Simulation summary

Within at 0 K, r²SCAN+rVV10, rhombohedral BaO3Ti is found to have a max. clamped EO coefficient rij of 32.74 pm/V, a constant-strain EO figure of merit n³r in the most favorable direction of 397.0 pm/V and a max. n³r^S/ε (ε parallel to the field) of 11.56 pm/V.
Within at 0 K, r²SCAN, BaH2N2Ra (P4mm, #99) is found to have a max. clamped EO coefficient rij of 13.52 pm/V, a constant-strain EO figure of merit n³r in the most favorable direction of 127.8 pm/V and a max. n³r^S/ε (ε parallel to the field) of 6.22 pm/V.
IPZn2 (I-42d, #122) was studied in at 0 K, r²SCAN, where its max. clamped EO coefficient rij equals 8.81 pm/V, its maximum clamped electro-optic figure of merit n³r equals 145.8 pm/V and its max. n³r^S/ε (ε parallel to the field) equals 12.19 pm/V.
Au2O3 (Fdd2, #43) was studied in at 0 K, r²SCAN+rVV10, where its max. clamped EO coefficient rij equals 1.59 pm/V, its maximum clamped electro-optic figure of merit n³r equals 22.3 pm/V and its maximum clamped electro-optic figure of merit n³r/ε (ε along the field) equals 3.55 pm/V.
Within at 0 K, r²SCAN+rVV10, K2S3 (Cmc2_1, #36) is found to have a max. clamped EO coefficient rij of 14.85 pm/V, a maximum clamped electro-optic figure of merit n³r of 125.0 pm/V and a maximum clamped electro-optic figure of merit n³r/ε (ε along the field) of 17.79 pm/V.
Within at 0 K, r²SCAN, Zn2In(BO3)I2 (R3) is found to have a max. clamped EO coefficient rij of 16.21 pm/V, a constant-strain EO figure of merit n³r in the most favorable direction of 112.6 pm/V and a max. n³r^S/ε (ε parallel to the field) of 13.33 pm/V.
BaI2O6 (Cm, #8) was studied in at 0 K, r²SCAN, where its max. clamped EO coefficient rij equals 17.17 pm/V, its maximum clamped electro-optic figure of merit n³r equals 104.0 pm/V and its max. n³r^S/ε (ε parallel to the field) equals 13.87 pm/V.
Within at 0 K, r²SCAN, BaFrH6Rh (F-43m, #216) is found to have a max. clamped EO coefficient rij of 9.98 pm/V, a constant-strain EO figure of merit n³r in the most favorable direction of 64.8 pm/V and a max. n³r^S/ε (ε parallel to the field) of 5.83 pm/V.
Within at 0 K, r²SCAN+rVV10, AlInS2Se (Cmc2_1, #36) is found to have a max. clamped EO coefficient rij of 2.40 pm/V, a maximum clamped electro-optic figure of merit n³r of 28.6 pm/V and a maximum clamped electro-optic figure of merit n³r/ε (ε along the field) of 2.35 pm/V.
Sr3Ga2TiO8 (Pc) was studied in at 0 K, r²SCAN, where its max. clamped EO coefficient rij equals 19.89 pm/V, its constant-strain EO figure of merit n³r in the most favorable direction equals 167.9 pm/V and its max. n³r^S/ε (ε parallel to the field) equals 4.80 pm/V.
Within at 0 K, r²SCAN, H6MnNaZr (F-43m, #216) is found to have a max. clamped EO coefficient rij of 16.01 pm/V, a constant-strain EO figure of merit n³r in the most favorable direction of 420.4 pm/V and a max. n³r^S/ε (ε parallel to the field) of 17.46 pm/V.
Within at 0 K, the Pockels tensor, AlCa2NbO6 (P2_1/c, #14) is found to have a max. clamped EO coefficient rij of 0.00 pm/V, a max. n³r^S/ε (ε parallel to the field) of 0.00 pm/V and a constant-strain EO figure of merit n³r in the most favorable direction of 0.0 pm/V.
Within at 0 K, r²SCAN, O6SbTlW (Ima2, #46) is found to have a max. clamped EO coefficient rij of 7.78 pm/V, a max. n³r^S/ε (ε parallel to the field) of 4.12 pm/V and a constant-strain EO figure of merit n³r in the most favorable direction of 69.9 pm/V.
Within at 0 K, the Pockels tensor, Cs2PbI2Cl2 (I4/mmm) is found to have a max. clamped EO coefficient rij of 0.00 pm/V, a max. n³r^S/ε (ε parallel to the field) of 0.00 pm/V and a constant-strain EO figure of merit n³r in the most favorable direction of 0.0 pm/V.
half-Heusler AsLiMg was studied in at 0 K, r²SCAN+rVV10, where its max. clamped EO coefficient rij equals 2.00 pm/V, its constant-strain EO figure of merit n³r in the most favorable direction equals 35.4 pm/V and its max. n³r^S/ε (ε parallel to the field) equals 3.18 pm/V.
CFKO3Sr (P-6m2, #187) was studied in at 0 K, r²SCAN, where its max. clamped EO coefficient rij equals 4.88 pm/V, its max. n³r^S/ε (ε parallel to the field) equals 1.34 pm/V and its constant-strain EO figure of merit n³r in the most favorable direction equals 17.7 pm/V.
GeHgLi2Se4 (Pmn2_1, #31) was studied in at 0 K, r²SCAN, where its max. clamped EO coefficient rij equals 5.67 pm/V, its maximum clamped electro-optic figure of merit n³r equals 85.2 pm/V and its maximum clamped electro-optic figure of merit n³r/ε (ε along the field) equals 7.85 pm/V.
Within at 0 K, r²SCAN, chalcopyrite MgSiP2 (I-42d) is found to have a max. clamped EO coefficient rij of 2.73 pm/V, a maximum clamped electro-optic figure of merit n³r/ε (ε along the field) of 5.81 pm/V and a maximum clamped electro-optic figure of merit n³r of 58.6 pm/V.
Within at 0 K, r²SCAN, CsHO (R3m, #160) is found to have a max. clamped EO coefficient rij of 12.04 pm/V, a maximum clamped electro-optic figure of merit n³r of 48.9 pm/V and a maximum clamped electro-optic figure of merit n³r/ε (ε along the field) of 2.71 pm/V.
B2BeLiN3 (Cm, #8) was studied in at 0 K, r²SCAN, where its max. clamped EO coefficient rij equals 5.52 pm/V, its maximum clamped electro-optic figure of merit n³r equals 45.6 pm/V and its maximum clamped electro-optic figure of merit n³r/ε (ε along the field) equals 6.23 pm/V.
Within at 0 K, r²SCAN, Ca3Lu(BO3)3 (Ama2) is found to have a max. clamped EO coefficient rij of 3.54 pm/V, a constant-strain EO figure of merit n³r in the most favorable direction of 17.9 pm/V and a max. n³r^S/ε (ε parallel to the field) of 1.44 pm/V.
K4HfTiO6 (Cm) was studied in at 0 K, r²SCAN, where its max. clamped EO coefficient rij equals 4.46 pm/V, its constant-strain EO figure of merit n³r in the most favorable direction equals 25.9 pm/V and its max. n³r^S/ε (ε parallel to the field) equals 1.56 pm/V.
Li4MoO5 (I4, #79) was studied in at 0 K, r²SCAN, where its max. clamped EO coefficient rij equals 3.57 pm/V, its maximum clamped electro-optic figure of merit n³r equals 27.6 pm/V and its maximum clamped electro-optic figure of merit n³r/ε (ε along the field) equals 1.95 pm/V.
Within at 0 K, r²SCAN+rVV10, Cd(NO3)Br (Pc) is found to have a max. clamped EO coefficient rij of 17.38 pm/V, a maximum clamped electro-optic figure of merit n³r of 90.1 pm/V and a maximum clamped electro-optic figure of merit n³r/ε (ε along the field) of 7.69 pm/V.